First-principles data

r²SCAN run on filled skutterudite LaFe4As12 finished: maximum magnetic moment on an individual atom = 0.37 μB, magnetisation μ_0M = 0.04 T, unsigned degree of spin polarisation at E_F = 97 %, energy change from FM to the most stable non-FM ordering = 4 meV per magnetic atom [measured: saturation moment per atom = 0.00353 μB (filled skutterudite)]
r²SCAN run on orthorhombic Mn3Al2Si4 (space group C222, no. 21), no spin finished: average volume per atom = 11.7 Å3/atom
r2SCAN+rVV10 run on HBO2 (space group Pc) finished: ΔE_f = -1.99 eV/atom [measured: HBO2 (phase not stated): formation enthalpy = -794.25 kJ/mol (298.15 K)]
r²SCAN run on tetragonal HfNb4Be2P (space group I4/mcm, no. 140) finished: average volume per atom = 15.2 Å3/atom
r2SCAN+rVV10 run on Rb4Cu4Br7Cl4 (space group P4/mmm), no spin finished: calculated bandgap = 0.00 eV
r²SCAN run on GdBiF6 (space group P21/m) finished: density ρ = 7.69 g/cm³, signed distance to the hull of all other phases (positive above) = 3 meV per atom, atomisation energy per atom = 4.96 eV/atom
GGA-PBE run on hexagonal WFe3B2 (space group P6/mmm, no. 191) finished: net magnetization = 0.00 Bohr magnetons per atom
HSE06 run on tetragonal NaTl2SbTe4 (space group I-42m, no. 121) finished: calculated bandgap = 0.38 eV